r²SCAN+D3(BJ) run on C18H14O2Se2 in P-1, pressure: 4 GPa finished: minimum optical phonon frequency ω_min at the Γ point (imaginary modes negative) = 60.62 cm⁻¹